DFT results

O⁺ fragment ion production via e⁻ + RuO₃F₂ → RuO₂F₂ + O⁺ + 2e⁻ in the gas phase
functional: CCSD(T)//ωB97X-D3(BJ)
remark: not checked against measurements; some of this molecule's thresholds have a large triples correction
thermochemical threshold energy at 0 K: 15.41 eV

OH-terminated α-cristobalite SiO₂(101) bearing 4.9 single Si–OH groups per square nanometer, O atom (in Br2HHfO; bonded to H and Hf; donating an H bond to O) of the adsorbed product of the step O-HfBr3* + H2O → O-HfBr2(OH)* + HBr (earlier: HfBr4 binds at O-H and loses Br as HBr), coverage 0.61 per nm²
functional: HSE06 ΔSCF on r2SCAN+rVV10 geometries
remark: its lab check passed, but had no case like this; the product may have lower forms
core-level O 1s binding energy (from the vacuum level of the adsorbate-free surface, calibrated to one measured line): 536.93 eV
core-level O 1s binding-energy shift (relative to the substrate's own line): -1.02 eV

reaction Ru(PhEt)(chd)* → Ru(PhEt)* + chd* on Ru(0001) precovered with 7.5 NH per nm², 1.59 nm² cell, PhEt: ethylbenzene, chd: 1,3-cyclohexadiene
functional: r2SCAN+rVV10//rev-vdW-DF2
remark: the same calculation in rev-vdW-DF2 missed its lab check on clean surfaces' barriers; the clean surface's value is doubtful; DFT didn't follow the whole path; it binds differently on the clean surface
energy of the transition state less that on the clean surface, both relative to the gas: 1.49 eV

monoclinic Ga₂O₃, C dopant on an O site (CO), in its lowest form at each charge
functional: DFT-HSE06
remark: the supercell may bias an open shell's anisotropy; not checked against measurements
change in formation energy at a hydrostatic volume change of -1.5% (charge -1, Fermi level at the valence band top): 104 meV
change in formation energy at a hydrostatic volume change of +1.5% (charge -1, Fermi level at the valence band top): -104 meV
change in formation energy at -2% biaxial strain in the (001) plane (charge -1, Fermi level at the valence band top): 298 meV
change in formation energy at +2% biaxial strain in the (001) plane (charge -1, Fermi level at the valence band top): -413 meV
change in formation energy at -1% strain under uniaxial stress along [100] (charge -1, Fermi level at the valence band top): 28 meV
change in formation energy at +1% strain under uniaxial stress along [100] (charge -1, Fermi level at the valence band top): -28 meV

(100)-oriented Cu₂O carrying 5.6 OH/nm² in bridge sites (simulating copper's native oxide) relative to an amorphous SiO₂ substrate carrying 4.1 OH/nm², initial uptake of HfCl4 after the inhibitor aniline (100 Pa; a layer with a one-molecule gap in each cell wherever it stays), precursor at 10 Pa
functional: transition-state theory on rev-vdW-DF2//r2SCAN+rVV10 (no better than guessing on published processes)
remark: this method missed its lab check on sticking probabilities; first steps on ideal surfaces, not a film's selectivity; one patch of a glass that a learned potential made; the slab has a lower form; this approach missed its lab check on selectivity; uptake on oxidised Cu may be too low
log10 of the uptake rate on oxidised Cu over that on SiO2 (150 °C): -0.4
log10 of the uptake rate on oxidised Cu over that on SiO2 (250 °C): -1.3
log10 of the uptake rate on oxidised Cu over that on SiO2 (350 °C): -1.1

amorphous InGaZnO₄ generated with a cooling rate of 270 K/ps, Zn atom (bonded to 4 O and 1 H; to 5 O without the defect; 1.70 Å from the defect) at an O vacancy holding two H (charge +2; as one H on metal and a hydroxyl; the missing O was bonded to 2 In and 2 Zn; nearest metals Zn at 1.7 Å, Zn at 1.9 Å, In at 2.9 Å, In at 3.4 Å and Ga at 3.5 Å)
functional: LAK on r2SCAN geometries
remark: such values missed their lab check; a learned potential made the glass; includes a lasting rearrangement of the glass
quadrupole coupling C_Q of ⁶⁷Zn: -14.2 MHz

pristine CoSi₂(111) terminated by a complete Si–Co–Si triple layer, surface Si atom (bonded to 3 Co and 3 Si, and to O of the adsorbate; 0.1 Å below the adsorbate-free surface's top heavy atom) beside reacted EtCOOH (split into C3H5O (on Co and Si) and OH (on Si)), coverage 0.91 per nm²
functional: r2SCAN on r2SCAN+rVV10 geometries
remark: other products may be lower
Bader charge of Si (ground state): 1.13 e
Bader charge of Si (with the core hole, counting its charge): 0.28 e

silicon-rich amorphous SiN:H containing 13 at.% hydrogen (modeled as Si₅₂N₅₆H₁₆), reaction Si-Si + HF → Si-F + H-Si of one molecule with one Si-Si bond, at one 2.33 Å bond picked as typical, with the attacked Si bonded to 3 N and 1 Si, and the leaving Si to 2 N and 2 Si at angles of 102°, 111° and 134° to the bond
functional: r2SCAN on r2SCAN+rVV10 geometries
remark: barely checked against measurements; the glass is a bond-switching model; other bonds change too; probably about 0.2 eV too low, to judge by coupled cluster on molecules
transition-state energy (relative to the free gas and the empty glass): 1.45 eV
activation barrier (from the molecule's lowest state beside the bond): 1.75 eV